Formula & System & Theory & Remark & lg(k_rev/s⁻¹) at 300 °C, site-normalised, unit coverages \\
\hline
Si2H6* + F* → SiH3SiH2* + HF* on Ir(211) predosed to 12.8 F per nm² & in-plane cell area 1.09 nm² & harmonic transition-state theory on optB88-vdW//rev-vdW-DF2 & the same calculation in rev-vdW-DF2 missed its lab check on clean surfaces' barriers; the layer rearranges into a higher form than its reference, and a lower one may exist; an adsorbed state may be short-lived; an adsorbate has partly split; an earlier saddle may be higher & 2.4 \\